Task: estimate the LDA result for Si in C2/m (+1.6% biaxial strain in the (001) plane) (remark: doubtful: the gap is so narrow that the bands may be crossed or inverted).
Answer: theoretical band gap 0.0 eV
In the lab, unstrained Si (phase not stated) shows a band gap of 1.17 eV (near 0 K).

Task: estimate the PBEsol result for monoclinic ordered TiSi₀.₅Ge₀.₅ in #12 (+2% (001) biaxial strain).
Answer: lowest optical phonon at the zone centre (negative if imaginary) 22.67 cm⁻¹

Task: estimate the PW91 result for cubic perovskite BaTiO₃.
Answer: energy relative to the Amm2 structure 9.84 meV/atom

Q: What does PBEsol give for ZnGeSi2N4 in I-4?
A: The lattice constant a is 4.689 Å, the lattice constant c is 8.134 Å, the density is 4.647 g/cm³, the mean distance to the nearest neighbour is 1.857 Å, the shortest distance from Ge to its first shell of neighbours is 2.253 Å and the longest distance from Ge to its first shell of neighbours is 2.253 Å.